Computed values

VIr (space group Cmcm, orthorhombic) by r²SCAN → electric field gradient Vzz at Ir 5.86 ×10²¹ V/m², EFG asymmetry parameter η at the Ir site 0.30, Ir quadrupolar coupling magnitude 116 MHz, position of the highest-frequency peak in the iridium NQR spectrum 58.6 MHz
Sc2Fe3Pt (space group P63/mmc, hexagonal) by r²SCAN → electric field gradient Vzz at Pt -21.3 ×10²¹ V/m², EFG asymmetry parameter η at the Pt site 0.00
La3PtZn3 (space group Imm2) by r²SCAN → electric field gradient Vzz at Pt 41.2 ×10²¹ V/m², EFG asymmetry parameter η at the Pt site 0.02
K6HgF8 (space group R-3, rhombohedral) by r²SCAN → electric field gradient Vzz at Hg -1.17 ×10²¹ V/m², EFG asymmetry parameter η at the Hg site 0.00
Pd3Au3In (space group R-3m, rhombohedral) by r²SCAN → electric field gradient Vzz at Au 17.4 ×10²¹ V/m², EFG asymmetry parameter η at the Au site 0.13
Ba3YIr2O9 (space group P-3m1, trigonal) by r²SCAN → electric field gradient Vzz at Ir -0.78 ×10²¹ V/m², EFG asymmetry parameter η at the Ir site 0.00, Ir quadrupolar coupling magnitude 15.4 MHz, position of the highest-frequency peak in the iridium NQR spectrum 7.69 MHz
La2Sc2Si2N (space group I4/mmm) by r²SCAN → electric field gradient Vzz at La -0.87 ×10²¹ V/m², La quadrupolar coupling magnitude 4.35 MHz, position of the highest-frequency peak in the lanthanum NQR spectrum 0.931 MHz, electric field gradient Vzz at Sc -7.90 ×10²¹ V/m²
ZrRhIrIn (space group I-4m2) by r²SCAN → electric field gradient Vzz at Rh 0.36 ×10²¹ V/m²
Zr4PtCu (space group P4/mmm, tetragonal) by r²SCAN → electric field gradient Vzz at Pt -20.1 ×10²¹ V/m², EFG asymmetry parameter η at the Pt site 0.00
TlCe2Se6 (space group Immm, orthorhombic) by r²SCAN+rVV10 → electric field gradient Vzz at Tl 3.54 ×10²¹ V/m², EFG asymmetry parameter η at the Tl site 0.56
UAu2 (space group P6/mmm, hexagonal) by r²SCAN → electric field gradient Vzz at Au 35.0 ×10²¹ V/m², EFG asymmetry parameter η at the Au site 0.06, Au quadrupolar coupling magnitude 463 MHz, position of the highest-frequency peak in the gold NQR spectrum 232 MHz
Y2AuAl (space group P4/mmm, tetragonal) by r²SCAN → electric field gradient Vzz at Au 5.13 ×10²¹ V/m², EFG asymmetry parameter η at the Au site 0.00, Au quadrupolar coupling magnitude 67.9 MHz, position of the highest-frequency peak in the gold NQR spectrum 34.0 MHz
RhPd2Pt2 (space group C2/m, monoclinic) by r²SCAN → electric field gradient Vzz at Pt -1.32 ×10²¹ V/m², EFG asymmetry parameter η at the Pt site 0.02
Y2RuPtAl4 (space group Amm2, orthorhombic) by r²SCAN → electric field gradient Vzz at Pt 12.5 ×10²¹ V/m², EFG asymmetry parameter η at the Pt site 0.94
Ba4AuGa (space group P4/mmm, tetragonal) by r²SCAN+rVV10 → electric field gradient Vzz at Au 3.15 ×10²¹ V/m², EFG asymmetry parameter η at the Au site 0.00, Au quadrupolar coupling magnitude 41.7 MHz, position of the highest-frequency peak in the gold NQR spectrum 20.9 MHz, electric field gradient Vzz at Ga -2.67 ×10²¹ V/m², Ga quadrupolar coupling magnitude 11.0 MHz
Cs3HgBr5 (space group Pnma) by r²SCAN+rVV10 → electric field gradient Vzz at Hg 9.05 ×10²¹ V/m², EFG asymmetry parameter η at the Hg site 0.76, Hg quadrupolar coupling magnitude 84.7 MHz, position of the highest-frequency peak in the mercury NQR spectrum 46.3 MHz
La2IrPt (space group P-3m1, trigonal) by r²SCAN → electric field gradient Vzz at Ir -40.1 ×10²¹ V/m², EFG asymmetry parameter η at the Ir site 0.00
Ti3Ir2Zn2 (space group Cmmm, orthorhombic) by r²SCAN → electric field gradient Vzz at Ir 6.50 ×10²¹ V/m², EFG asymmetry parameter η at the Ir site 0.24, Ir quadrupolar coupling magnitude 128 MHz, position of the highest-frequency peak in the iridium NQR spectrum 64.7 MHz
TaMnRuPt (space group Pmmm, orthorhombic) by r²SCAN → electric field gradient Vzz at Pt 6.43 ×10²¹ V/m², EFG asymmetry parameter η at the Pt site 0.80
Pd3Pt3In (space group P63/m, hexagonal) by r²SCAN → electric field gradient Vzz at Pt 1.00 ×10²¹ V/m², EFG asymmetry parameter η at the Pt site 0.76
Ca7Pt4Sn13 (space group P4/m, tetragonal) by r²SCAN → electric field gradient Vzz at Pt -7.66 ×10²¹ V/m², EFG asymmetry parameter η at the Pt site 0.30
Ba2Pd4AuSn3 (space group P-4m2, tetragonal) by r²SCAN → electric field gradient Vzz at Au 13.2 ×10²¹ V/m², EFG asymmetry parameter η at the Au site 0.00
Rh14IrCu (space group Amm2, orthorhombic) by r²SCAN → electric field gradient Vzz at Ir -1.77 ×10²¹ V/m², EFG asymmetry parameter η at the Ir site 0.37, Ir quadrupolar coupling magnitude 34.9 MHz, position of the highest-frequency peak in the iridium NQR spectrum 17.8 MHz
Sc4CoSn (space group C2/c) by r²SCAN → electric field gradient Vzz at Co -1.04 ×10²¹ V/m², EFG asymmetry parameter η at the Co site 0.78, Co quadrupolar coupling magnitude 10.5 MHz, position of the highest-frequency peak in the cobalt NQR spectrum 2.11 MHz, electric field gradient Vzz at Sn 13.3 ×10²¹ V/m², EFG asymmetry parameter η at the Sn site 0.23